We ran r2SCAN+rVV10 on the band of the O-H stretch of weakly hydrogen-bonded OH bonded to Si (4 modes per cell) at the reacting site before the step O-MoOCl3* + NH3 → O-MoOCl2(NH2)* + HCl (earlier: MoOCl4 binds at O-H and loses Cl as HCl) on α-cristobalite SiO2(101) surface with 4.9 single silanol groups per nm² (supercell cross-section 1.6 nm²) (remark: such values missed their lab check in r2SCAN+rVV10; rough for a hydrogen-bonded group) and found that its anharmonicity-corrected wavenumber (Morse model) is 3555 cm-1. When the band of the O-H stretch of hydrogen-bonded OH bonded to two Hf (the highest in wavenumber of 3 such; one mode per cell) at the reacting site after the step O-H* + TaCl5 → O-TaCl4* + HCl on hydroxylated m-HfO2(-111) with 2.3 terminal and 2.3 bridging OH groups per nm² (supercell cross-section 1.3 nm²) is calculated with r2SCAN+rVV10 (remark: such values missed their lab check in r2SCAN+rVV10; the product may have lower forms; rough for a hydrogen-bonded group), the anharmonicity-corrected wavenumber (Morse model) is 3130 cm-1.